Calculated properties

| crystal | case | functional | remark | result |
|---|---|---|---|---|
| AlH3Br* + TiBr3* ⟶ TiHBr3* + AlH2Br* step at the Al-terminated γ-TiAl (110) slab | - | rev-vdW-DF2 | this method missed its lab check; a bond is so stretched that an adsorbate may be little more than its pieces; further bonds break past the saddle | barrier height from the separately adsorbed reactants 0.12 eV |
| surface step Co(CH2CHCH2)* + H* → Co* + CH3CHCH2* on the Co(0001) surface | - | rev-vdW-DF2 | this method missed its lab check | barrier height from the separately adsorbed reactants 1.07 eV |
| amorphous SiO2 with a surface OH density of 4.1 nm⁻² | band of the antisymmetric C-H stretch of CH3 bonded to N (the higher in wavenumber of 2 such; 4 modes per cell) at the reacting site before the step O-H* + O-Hf(C5H5)(NMe2)2* → (O)2Hf(C5H5)(NMe2)* + HNMe2 (earlier: HfCp(NMe2)3 binds at O-H and loses NMe2 as HNMe2), 1.5 nm² cell | r²SCAN+rVV10 | not checked against measurements; one small patch, and a learned potential made the glass | out-of-plane IR intensity per cell 19 km/mol |
| elementary step MoNI* + H* → MoN* + HI* on β-Mo2N(001) with mixed Mo/N termination | - | r²SCAN+rVV10//rev-vdW-DF2 | this method puts whole depositions too far uphill | ΔEr (each adsorbed species calculated separately) 2.71 eV |